ordered Ir₂NiPdGe₁.₅Si₂.₅ in Pm was studied in PBE (remark: doubtful: it includes the strain energy of another functional's geometry), where its energy of mixing from Ir4Ni4Ge3Si5 and Ir4Pd4Ge3Si5 in the Pm structure equals 7.861 meV/atom.